Simulation summary

The etch reaction AlF3(s) + 3 CH4(g) → Al(CH3)3(g) + 3 HF(g) of solid AlF₃ (R-3c) was studied in r2SCAN+rVV10, where its net reaction energy per atom removed equals 9.40 eV.
Within HSE06 ΔSCF on r2SCAN+rVV10 geometries, a Si atom (in Cl2HSi; bonded to H and 2 Cl, and to O of the surface) of the adsorbed product of the step O-H* + SiHCl3 → O-SiHCl2* + HCl on (101) face of alpha-cristobalite SiO₂ carrying 4.9 hydroxyls per square nanometre as single silanols (surface coverage 0.61 nm⁻²) (remark: its lab check passed, but had no case like this; the product may have lower forms) is found to have an EB(Si 2p3/2) (adsorbate-free surface E_vac = 0, calibrated to one experimental line) of 109.38 eV and a Si 2p3/2 chemical shift referenced to the substrate's own Si 2p3/2 line of 0.69 eV.
Within LAK ΔSCF on r2SCAN geometries, an O atom (of a hydroxyl; neighbours Zn at 2.09 Å (which has 4 O), In at 2.11 Å (5 O), In at 2.27 Å (5 O); H at 0.970 Å; 0.97 Å from the defect) at an O vacancy holding two H (charge +2; as one H on metal and a hydroxyl; the missing O was bonded to 1 In, 1 Ga and 1 Zn; nearest metals Zn at 1.9 Å, In at 2.1 Å, Ga at 2.7 Å, Zn at 3.4 Å and Zn at 3.4 Å) in amorphous InGaZnO4 of low density (5.53 g/cm³) (remark: a learned potential made the glass; without the cell's charged background, about 0.2 eV higher per unit of positive charge) is found to have a core-electron binding energy shift ΔCEBE of O 1s from the O mean in the defect-free film of 2.08 eV.
A C atom (in C6H15O3Si; bonded to 2 H, O and C; one of 3 alike) of reacted Si(OEt)4 (split into C6H15O3Si (on Mo and O) and C2H5O (on Mo)) on Mo(110), with half a layer of O in threefold hollows (2×1) (coverage 0.89 per nm²) was studied in r2SCAN ΔSCF on r2SCAN+rVV10 geometries (remark: not checked against measurements; other products may be lower; the hole is probably overscreened in this small cell), where its core-level C 1s binding-energy shift (relative to C bonded to 2 H, O and C in gaseous Si(OEt)4, after adding the adsorbate-free surface's work function) equals -0.17 eV and its final-state (screening) part of the C 1s shift (relative to C bonded to 2 H, O and C in gaseous Si(OEt)4, after adding the adsorbate-free surface's work function) equals -1.57 eV.
the gas-phase reaction Ir(Me-amd)(CO)2 + NH3 → Ir(NH2)(CO)2 + HMe-amd (Me-amd: N,N'-dimethylacetamidinato) was studied in r2SCAN-D4//PBE0-D3(BJ) (remark: not checked against measurements; the saddle lies below the separated products; the reactants first form a complex; the barrier from the reactants' complex may be much higher), where its apparent enthalpy barrier of the single step at 298 K, relative to infinitely separated reactants equals -27.8 kJ/mol.
Within r2SCAN+rVV10, NaCl-type AlN with 16.7% Ca and 16.7% Hf substitution on the cation sublattice (unstressed, disorder represented by a single Al₃₂Ca₈Hf₈N₄₈ quasirandom cell) is found to have a volume/cation of 20.24 Å3.
A free-standing 0.8 nm diameter [111] nanowire of Rh (#225) (24 atoms/cell) was studied in PBEsol on rescaled r2SCAN geometries, where its highest atom-resolved magnetic moment equals 0.35 Bohr magnetons, its min. on-site moment μ_min (negative if antiparallel to μ_max) equals 0.01 Bohr magnetons and its summed site magnetic moments Σm_i per 24-atom cell equals 3.94 Bohr magnetons.
a free-standing (0001) film of 6 cation layers cut from layered hexagonal (P63/mmc) GaN (Miller indices referred to a 3.3 × 3.3 × 4.7 Å cell, clean surface) was studied in r2SCAN+rVV10 (remark: not checked against measurements), where its mean metal–ligand bond distance ⟨d⟩ in metal layer 1 numbered from the surface and averaged over the two faces equals 1.933 angstrom, its mean metal–ligand bond distance ⟨d⟩ in metal layer 2 numbered from the surface and averaged over the two faces equals 1.943 angstrom and its mean metal–ligand bond distance ⟨d⟩ in metal layer 3 numbered from the surface and averaged over the two faces equals 1.941 angstrom.